Simulation summary

Within r2SCAN meta-GGA, IrYBa2O6 (Fm-3m) is found to have a formation energy of -2.63 eV/atom. Within r2SCAN meta-GGA, Sn4GeTe4Se (R3m) is found to have a formation energy of -0.23 eV/atom. Ti5Ga2N3 (R-3m) was studied in r2SCAN meta-GGA, where its formation energy equals -1.44 eV/atom. Ag2SiTe2S (Cmc21) was studied in r²SCAN+rVV10, where its formation energy equals -0.15 eV/atom. Within r2SCAN meta-GGA, Ga4In2O9 (C2/m) is found to have a formation energy of -2.00 eV/atom. Cd5RhTb6 (Immm) was studied in r2SCAN meta-GGA, where its formation energy equals -0.48 eV/atom. Within HSE06 hybrid DFT, ZrCu4Se4 (I-42m) is found to have a formation energy of -0.69 eV/atom. UMn (Fd-3m) was studied in DFT (PBEsol), where its formation energy equals 0.00 eV/atom.